Calculated properties

crystal & case & method & remark & result \\
\hline
amorphous 5:1:3 indium-gallium-zinc oxide & H atom (of a hydroxyl; nearest O at 1.007 and 1.57 Å; its O has Zn at 1.91 Å (which has 4 O), Zn at 1.97 Å (4 O), Zn at 2.12 Å (5 O)) at interstitial H (charge -1; as a hydroxyl; nearest metals Zn at 2.5 Å, Zn at 2.6 Å, Zn at 2.6 Å, In at 2.9 Å and In at 2.9 Å) & HSE06 on r2SCAN geometries & such values missed their lab check, which had only other elements; a learned potential made the glass; metals trap two of the electrons, and in HSE06 such forms are almost never as stable as charge +1; includes a lasting rearrangement of the glass & quadrupole coupling C_Q of ²H 0.174 MHz; field-gradient asymmetry η 0.02 \\
Ru(10-10) slab, initially bare, with O surface coverage of 1.1 atoms per square nanometre & surface area of 0.92 nm² per cell & rev-vdW-DF2//r2SCAN+rVV10 & its electronic state is in doubt; r2SCAN+rVV10 missed its lab check on level shifts; r2SCAN+rVV10's magnetism here may be an artefact & work function 5.15 eV; change in work function from the unmodified surface 0.14 eV \\
(0001)-oriented α-Al$_{2}$O$_{3}$ with its surface hydroxylated to 15.3 bridging OH per nm² & Si atom (in SiH3; bonded to 3 H, and to O of the surface) of the adsorbed product of the step O-H* + Si2H6 → O-SiH3* + SiH4, surface coverage 0.73 nm⁻² & HSE06 ΔSCF on r2SCAN+rVV10 geometries & not checked against measurements; the product may have lower forms & core-level Si 2p3/2 binding-energy shift (relative to Si bonded to 3 H and Si in gaseous Si2H6) -0.99 eV \\
gas-phase reaction SiH2F2 → SiHF + HF & - & transition-state theory on PBE0-D3(BJ) with Lindemann falloff & the same calculation in ωB97M-V missed its lab check on main-group rates & log10 of the rate constant in s⁻¹ (300 °C, in 100 Pa of N2) -18.9 \\